DFT results

FeVO4 (space group Cmmm)
functional: r2SCAN+U
ΔE vs. competing phases: 162 meV atom⁻¹

Sr2MgTeO6 (space group I4/m)
functional: PBE
volume per atom: 12.9 Å³ per atom

MnMoTeO₆ (space group P2₁2₁2, No. 18)
functional: r2SCAN+rVV10
calculated density: 5.22 g/cm^3
ΔE vs. competing phases: 32 meV atom⁻¹
energy of cohesion: 5.04 eV per atom

MnFeO₂ (space group P3̄m1, No. 164)
functional: r2SCAN+U+rVV10
site magnetic moment (max.): 4.20 μ_B
magnetic polarization J: 0.00 T

Cs₄NiO₅ (space group P1̄, No. 2)
functional: r2SCAN+U
remark: the magnetic order is undecided
site magnetic moment (max.): 0.82 μ_B
magnetic polarization J: 0.05 T
magnetic energy difference ΔE = E_other − EFM (lowest-energy other order): 0.0 meV per magnetic atom

HgSe6Br2 (space group C2/m)
functional: optB86b-vdW
ΔHf: -0.11 eV per atom

Co₄Be₂SiB (space group I4/mmm, No. 139)
functional: r2SCAN
ΔHf: -0.27 eV per atom

TaTe₂ (space group R3̄m, No. 166)
functional: r2SCAN+rVV10
ΔHf: -0.40 eV per atom

Li₂LuPd (space group F4̄3m, No. 216)
functional: r2SCAN
volume per atom: 18.1 Å³ per atom

Pt8In2As (space group P4/mmm)
functional: r2SCAN
volume per atom: 16.3 Å³ per atom

KAg₂LaTe₄ (space group Cc, No. 9)
functional: r2SCAN+rVV10
computed bandgap: 0.25 eV

BaNiS₂ (space group Cmcm, No. 63)
functional: r2SCAN
site magnetic moment (max.): 1.18 μ_B
magnetic polarization J: 0.00 T
modulus of the electron spin polarization P(EF): 0.0 %
magnetic energy difference ΔE = E_other − EFM (lowest-energy other order): -106.9 meV per magnetic atom

WRuB₄ (space group Pmmn, No. 59)
functional: PBE
ΔHf: -0.34 eV per atom

NaZnFeF₆ (space group P3̄1c, No. 163)
functional: r2SCAN+U
volume per atom: 11.7 Å³ per atom

Li7Pt2Ga (space group Imma)
functional: PBE
volume per atom: 15.2 Å³ per atom

CsPtAs₃ (space group Cmcm, No. 63)
functional: r2SCAN+rVV10
volume per atom: 34.5 Å³ per atom

Pa₂InGe₂ (space group P4/mbm, No. 127), spin polarisation off
functional: r2SCAN
volume per atom: 22.3 Å³ per atom

LaAu2Ge2 (space group I4/mmm), no spin
functional: r2SCAN
computed bandgap: 0.00 eV

Cs₃Bi (space group Fm3̄m, No. 225)
functional: r2SCAN
ΔHf: -0.49 eV per atom

Ba₂FeSbO₆ (space group P4/mmm, No. 123)
functional: HSE06
computed bandgap: 3.55 eV

Na₂VIO₇ (space group P1̄, No. 2)
functional: r2SCAN+U
volume per atom: 12.4 Å³ per atom

TiMoB₂ (space group Amm2, No. 38)
functional: PBE
calculated density: 6.65 g/cm^3
ΔE vs. competing phases: -22 meV atom⁻¹
energy of cohesion: 6.84 eV per atom
electronic density of states at the Fermi level N(EF): 0.19 per eV per atom

Rb₂VBr₄F₂ (space group I4/mmm, No. 139)
functional: r2SCAN+U+rVV10
net magnetization: 0.00 μB per atom

CsRuO4 (space group Pnma)
functional: r2SCAN
volume per atom: 20.4 Å³ per atom